Calculated properties

Calculations on Sb substituting for Nb in NbWS4 [R3m] (1 in 4) with PET-OMat-S (machine-learned potential) (remark: doubtful: it includes the strain energy of another functional's geometry) yield a ΔE_sub of 4.83 eV.